Calculations on C₈H₆F₃NO (P1̄) with r2SCAN + spin-orbit coupling yield a valence spin splitting of 0.00 meV, a valence spin splitting coefficient α of 0.00 eV Å, a conduction spin splitting of 0.00 meV and a conduction spin splitting coefficient α of 0.00 eV Å.
With r2SCAN + spin-orbit coupling, we obtain for Cs2MgCd2Te4 (C2/m) a valence spin splitting of 0.00 meV, a valence spin splitting coefficient α of 0.00 eV Å, a conduction spin splitting of 0.00 meV and a conduction spin splitting coefficient α of 0.00 eV Å.
Calculations on C₃H₇CdCl₂NO₂ (Pna2₁) with r2SCAN + spin-orbit coupling yield a valence spin splitting of 1 meV and a conduction spin splitting of 0.00 meV.
With r2SCAN + spin-orbit coupling, we obtain for C₁₅H₈ClFO₂ (P1̄) a valence spin splitting of 0.00 meV, a valence spin splitting coefficient α of 0.00 eV Å, a conduction spin splitting of 0.00 meV and a conduction spin splitting coefficient α of 0.00 eV Å.